First-principles data

r²SCAN predicts that La4FeCuCo2Ge8 in Cm has an electronic density of states near the Fermi level (within about 0.4 eV) of 0.510 states/eV per atom.

mBEEF gives TiAlMo12 in P2/m an electronic density of states near the Fermi level (within about 0.4 eV) of 0.608 states/eV per atom.

r²SCAN gives AlCoRhMn in P-42m an electronic density of states near the Fermi level (within about 0.4 eV) of 0.645 states/eV per atom, a near-E_F spin polarization of 8.80 %, a Hill-averaged shear modulus G_H of 97.85 GPa, an E_Hill of 245.9 GPa, a highest Γ-point phonon frequency of the simulation cell of 357.9 cm-1 and a max. atomic spin moment m_s of 3.582 μ_B.

DFT-LDA predicts that In5Au3Ag3Pt in P3m1 has an electronic density of states near the Fermi level (within about 0.4 eV) of 0.404 states/eV per atom.

r²SCAN predicts that L12 Pd3Cr in Pm-3m (+1.6% (001) biaxial strain) has an electronic density of states near the Fermi level (within about 0.4 eV) of 1.104 states/eV per atom, a max. atomic spin moment m_s of 3.584 μ_B, an E(ε) − E(0) of 3.222 meV/atom and an average in-plane stress (σ_xx + σ_yy)/2 (tensile > 0) of 2.111 GPa.

r²SCAN predicts that Pd5Ti2Zr in Imm2 has an electronic density of states near the Fermi level (within about 0.4 eV) of 0.656 states/eV per atom.

OFR2 gives CaAgF4 in I4/mcm an electronic density of states near the Fermi level (within about 0.4 eV) of 0.441 states/eV per atom.

GGA-PBEsol gives In6N3PAs2 in P3m1 an electronic density of states near the Fermi level (within about 0.4 eV) of 0.132 states/eV per atom.

HSE gives PdUSb2 in P4/nmm (+2% (001) biaxial strain) (remark: doubtful: the cells may be in different spin or electronic states, so their differences needn't come from the stated change) an electronic density of states near the Fermi level (within about 0.4 eV) of 0.461 states/eV per atom and a max. atomic spin moment m_s of 2.408 μ_B.

HSE12 gives Fe8ZrHf3 in R3m an electronic density of states near the Fermi level (within about 0.4 eV) of 0.249 states/eV per atom, a near-E_F spin polarization of 65.00 % and a max. atomic spin moment m_s of 2.963 μ_B.

DFT-LDA gives Ni2Np in R-3m an electronic density of states near the Fermi level (within about 0.4 eV) of 1.942 states/eV per atom and a max. atomic spin moment m_s of 2.742 μ_B.

HSE gives Pd3NiFe12 in Pm-3m an electronic density of states near the Fermi level (within about 0.4 eV) of 0.337 states/eV per atom, a near-E_F spin polarization of -24.01 % and a max. atomic spin moment m_s of 3.417 μ_B.